Formula, Case, Theory, Remark, Result
HfO2 in the tetragonal P42/nmc phase with 6.25% calcium and 6.25% molybdenum substitution on the cation sublattice, "cell and ions relaxed to zero stress, single Hf28Ca2Mo2O64 SQS cell", r²SCAN+rVV10, "this method missed its lab check; the tetragonal cell is distorted, and is tetragonal only on average; the cell is held, and may deform if free", "εr^S (static, mean) 30.6; smallest eigenvalue of the static εr tensor at zero strain change 22.7; intermediate principal component of the static permittivity tensor (clamped) 30.6; largest principal low-frequency dielectric constant, clamped (fixed strain) 38.6"
rutile TiO2 supercell (8 formula units) with 1 Si substituting for Ti, "(110) film at +2% biaxial strain, space group P1, the ideal rutile cell's axes a ≤ b, single domain at 0 K and fixed strain", LDA, "the same calculation in r2SCAN+rVV10 missed its lab check; a very soft mode makes the permittivity uncertain normal to the film; functionals disagree on how polar it is; for one orientation of the dopants; the cell is polar, so this may be a frozen ferroelectric's response; undoped rutile TiO2 comes out much too soft", average static permittivity ⟨εs⟩ 219; static relative permittivity along the film normal 199; static εr (E ∥ a) 143; static permittivity in the b direction 213; zero-frequency relative permittivity for E ∥ c 302